DFT results

scalar-relativistic r²SCAN run on In + Ta system (two neutral atoms in free space), lowest electronic state found, interaction energy divided by the bare nuclear Coulomb repulsion (remark: not checked against measurements; lacks spin-orbit coupling, which matters here) finished: interatomic screening function at 1.8 Å separation = 0.000321, interatomic screening function at 2 Å separation = 0.000127, interatomic screening function at 2.2 Å separation = 8.62e-06, interatomic screening function at 2.4 Å separation = -5.39e-05, interatomic screening function at 2.6 Å separation = -8.74e-05